First-principles data

Compound  Space group  System  Theory  Remark  Result
La2CoIn5Ga5  I-4m2, no. 119  under biaxial strain of -0.5% in the (100) plane  r²SCAN  -  density of states within about 0.4 eV of the Fermi energy 0.299 states/eV per atom; energy difference ΔE with respect to the unstrained lattice 0.242 meV/atom; half-trace of the in-plane stress tensor (compression negative) -0.442 GPa
Ag9InGeBi  P3m1  -  GGA-PBE  -  density of states within about 0.4 eV of the Fermi energy 0.329 states/eV per atom
VTi2NbSi8  Amm2, no. 38  at the lattice parameters of HfTi2NbSi8  r²SCAN  -  density of states within about 0.4 eV of the Fermi energy 0.416 states/eV per atom
ScBAs2  Amm2, no. 38  -  GGA-PBEsol  -  density of states within about 0.4 eV of the Fermi energy 0.254 states/eV per atom
PdNi5  R32, no. 155  collinear AFM, moments changing sign from one (10-10) plane to the next  GGA-PBE  doubtful: the average over energy may be far from the value at the Fermi level itself, and can even change the other way  density of states within about 0.4 eV of the Fermi energy 2.147 states/eV per atom
Cu3Fe3SSe5  P3m1  +3% biaxial strain in the (0001) plane  rev-vdW-DF2  -  density of states within about 0.4 eV of the Fermi energy 0.757 states/eV per atom; spin polarization near E_F -26.97 %; highest spin moment of any atom 3.154 Bohr magnetons; energy difference ΔE with respect to the unstrained lattice 14.05 meV/atom; half-trace of the in-plane stress tensor (compression negative) 3.934 GPa
Hf3NbSe8  Pm-3m, no. 221  at 4.5 GPa  WC  doubtful: the average over energy may be far from the value at the Fermi level itself, and can even change the other way  density of states within about 0.4 eV of the Fermi energy 0.607 states/eV per atom
Pt4Ni4Ge3Si5  Pm  +3.6% uniaxial strain along [010]  GGA-PBE  -  density of states within about 0.4 eV of the Fermi energy 0.287 states/eV per atom
TaW3S4Se4  P3m1, no. 156  -  PBE+D3(BJ)  -  density of states within about 0.4 eV of the Fermi energy 0.194 states/eV per atom
V4Hf2C5  R-3m, no. 166  -  AM05  -  density of states within about 0.4 eV of the Fermi energy 0.492 states/eV per atom
V3Se4  C2/m  no spin  GGA-PBEsol  -  density of states within about 0.4 eV of the Fermi energy 0.838 states/eV per atom; energy difference E − E_FM (reference initialized as FM) 45.79 meV per V atom
Co6ZrSiGe5  P6mm, no. 183  under biaxial strain of +3% in the (0001) plane  LDA  doubtful: the average over energy may be far from the value at the Fermi level itself, and can even change the other way  density of states within about 0.4 eV of the Fermi energy 0.749 states/eV per atom